Crystal & Symmetry & System & Method & Remark & Result \\
\hline
SmTlS$_{2}$ & R-3m & - & r2SCAN & doubtful: the cells may be in different spin or electronic states, so their differences needn't come from the stated change & electronic DOS in a window of about ±0.4 eV centered on the Fermi energy 0.814 states/eV per atom; spin polarization near E$_{F}$ 84.41 % \\
GdFe$_{2}$ & Fd-3m & neutral Gd vacancy, 24-atom host supercell & r2SCAN & - & electronic DOS in a window of about ±0.4 eV centered on the Fermi energy 0.892 states/eV per atom; spin polarization near E$_{F}$ -59.42 %; total spin magnetic moment of the cell 82.36 μB; largest atomic spin magnetic moment 6.540 μB \\
ordered Zr$_{0.75}$Ti$_{0.25}$Rh & P4/mmm & - & r2SCAN+SOC & - & electronic DOS in a window of about ±0.4 eV centered on the Fermi energy 0.994 states/eV per atom \\
LaPtBN & P4/nmm & Zr dopant on a La site, sublattice concentration 1/8 & PBEsol & - & electronic DOS in a window of about ±0.4 eV centered on the Fermi energy 0.311 states/eV per atom \\
CrPdAgAu & Pmmm & - & r2SCAN & - & electronic DOS in a window of about ±0.4 eV centered on the Fermi energy 0.513 states/eV per atom; spin polarization near E$_{F}$ 64.88 %; modulus of rigidity (Hill average) 47.12 GPa; Hill-averaged Young's modulus 126.4 GPa; largest atomic spin magnetic moment 3.922 μB; mixing energy relative to CrPdAu$_{2}$ and CrPdAg$_{2}$ in the P4/mmm structure -21.87 meV per atom \\
WMoGeSi$_{3}$ & P4/mmm & - & HSE12 & - & electronic DOS in a window of about ±0.4 eV centered on the Fermi energy 0.060 states/eV per atom \\
Mn2Ni5Ge & Pbam & - & r2SCAN & - & electronic DOS in a window of about ±0.4 eV centered on the Fermi energy 0.414 states/eV per atom; spin polarization near E$_{F}$ -9.60 %; largest atomic spin magnetic moment 3.724 μB \\
MgAu$_{6}$Zn$_{5}$ & Immm & - & BEEF-vdW & - & electronic DOS in a window of about ±0.4 eV centered on the Fermi energy 0.232 states/eV per atom \\